First-principles data

AcNaTe2 in R-3m, no. 166, (11-20) slab, 9.4 Å thick film
functional: r2SCAN-L
ionization potential (IP): 4.53 eV

Ag2TeS in Cmc21, no. 36, (100) slab, 8.9 Å thick film
functional: HSE06
ionization potential (IP): 5.39 eV

Hg2CdSTe2 in Imm2, no. 44, (100) slab, 6.7 Å thick film
functional: PBEsol
ionization potential (IP): 5.02 eV

Zn2Cd3Se2Te3 in R3m, no. 160, (11-20) slab, 4.4 Å thick film
functional: r²SCAN
ionization potential (IP): 5.76 eV

PoSbBr in P3m1, no. 156, 2D form, N = 2 layers
functional: TPSS
remark: doubtful
ionization potential (IP): 6.33 eV

Cu2MgSe2 in R-3m, no. 166, (11-20) slab, 11.7 Å thick film
functional: HSE06
ionization potential (IP): 5.52 eV

TeO3 in C2/m, no. 12, 2D form, N = 3 layers
functional: N12-SX
ionization potential (IP): 10.51 eV

BaYNO in Pca21, (100) surface, 10.7 Å film
functional: mBEEF
ionization potential (IP): 2.85 eV

BiCa4Te2Br in I4/mmm, no. 139, (100) slab, 12.5 Å thick film
functional: HISS+SOC
ionization potential (IP): 4.19 eV

Cd5SeTe4 in I-4m2, (100) surface, 9.1 Å film
functional: HSE03
ionization potential (IP): 5.72 eV

In3P2Sb in Cmc21, no. 36, (110) slab, 4.2 Å thick film
functional: HISS+SOC
ionization potential (IP): 5.98 eV

B4PAsSb2 in R3m, (11-20) surface, 8.7 Å film
functional: HISS
ionization potential (IP): 5.55 eV

ReTl2Cl6 in Fm-3m, no. 225, (111) slab, 5.6 Å thick film
functional: r²SCAN
remark: not the ground state
ionization potential (IP): 6.19 eV

InAgMg2S4 in Cm, no. 8, (010) slab, 8.1 Å thick film
functional: AM05
ionization potential (IP): 5.61 eV

NaCNS in Pnma, no. 62, (010) slab, 10.0 Å thick film
functional: LDA
ionization potential (IP): 5.79 eV

AlGaN2 in P3m1, (11-20) surface, 6.3 Å film
functional: r²SCAN
ionization potential (IP): 6.03 eV

Bi2PbPo4 in R-3m, no. 166, 2D form, N = 2 layers
functional: r2SCAN+rVV10
ionization potential (IP): 4.84 eV

Cd4ZnSeTe4 in I-4m2, (100) surface, 6.7 Å film
functional: PBEsol
ionization potential (IP): 5.23 eV

CdZn4O5 in I-4, (100) surface, 14.7 Å film
functional: r2SCAN+D4
ionization potential (IP): 6.04 eV

GaAgTe2 in P21/c, no. 14, (100) slab, 7.6 Å thick film
functional: PBEsol
ionization potential (IP): 5.03 eV

AlCd2AgS4 in I-42m, no. 121, (100) slab, 8.6 Å thick film
functional: r²SCAN
ionization potential (IP): 6.48 eV

K2SrZn2S4 in C2/m, (010) surface, 6.0 Å film
functional: PBEsol+D3(BJ)
ionization potential (IP): 2.56 eV

TlAlPo2 in I4/mcm, (101) surface, 10.7 Å film
functional: LDA
ionization potential (IP): 4.82 eV

AlGa2InP4 in P3m1, no. 156, (11-20) slab, 3.9 Å thick film
functional: r²SCAN
ionization potential (IP): 5.99 eV

TaInBaO5, slab model of the (110) surface, slab thickness of about 11 Å, indexed in the ordered cell, Ba atoms nearest the surface replaced with Pb
functional: HSE06
ionization potential (IP): 7.25 eV

Sr2ZnO2I2 in I4/mmm, sheet, 3 layers
functional: rVV10
ionization potential (IP): 5.44 eV

Pt3SnS2Se6 in Pm, no. 6, 2D form, N = 2 layers
functional: HSE06+D3
remark: doubtful
ionization potential (IP): 6.19 eV

alpha-Gd2S3, (001) slab, 7.5 Å thick film
functional: r²SCAN
ionization potential (IP): 7.00 eV

CuBaPS4 in I-4, no. 82, (100) slab, 13.5 Å thick film
functional: HSE06
ionization potential (IP): 5.67 eV

Cs2CdAsH in P21/m, (100) surface, 21.7 Å film
functional: optB88-vdW
ionization potential (IP): 1.80 eV

Mg3S2Se in Cc, no. 9, (010) slab, 12.2 Å thick film
functional: PBEsol
ionization potential (IP): 6.38 eV

AlGa2InSe6 in C2/c, no. 15, (001) slab, 9.8 Å thick film
functional: LDA
ionization potential (IP): 6.05 eV